Mg3AlN3 (space group R3m, No. 160), compare: mixture / PBEsol against the same mixture / energy above the competing phase assemblage at the GGA-PBEsol level: 70 meV/atom
Zr2CuSb3 (space group P-4m2, No. 115), compare: mixture / PBEsol against the same mixture / energy above the competing phase assemblage at the GGA-PBEsol level: 69 meV/atom
Co3B (space group Pnma, No. 62), compare: mixture / PBEsol against the same mixture / energy above the competing phase assemblage at the GGA-PBEsol level: 19 meV/atom
LaAg2In (space group Fm-3m), compare: mixture / PBEsol against the same mixture / energy above the competing phase assemblage at the GGA-PBEsol level: 6 meV/atom
Tc2AlSi2 (space group I4/mmm, No. 139), compare: mixture / PBEsol against the same mixture / energy above the competing phase assemblage at the GGA-PBEsol level: 1 meV/atom
AgAl (space group P213, No. 198), compare: mixture / PBEsol against the same mixture / energy above the competing phase assemblage at the GGA-PBEsol level: 14 meV/atom
SrCoSi3 (space group I4mm, No. 107), compare: mixture / PBEsol against the same mixture / energy above the competing phase assemblage at the GGA-PBEsol level: 51 meV/atom
CaPd2As2 (space group I4/mmm, No. 139), compare: mixture / PBEsol against the same mixture / energy above the competing phase assemblage at the GGA-PBEsol level: 8 meV/atom